Computed values

Q: What does DFT-HSE06 give for Hf₂VSSe₅ (P3m1, trigonal)?
A: The net magnetization is 0.11 Bohr magnetons per atom.

Q: What does PBEsol+DMFT give for NbSiSb (P4/nmm, tetragonal)?
A: The calculated energy gap is 0.00 eV.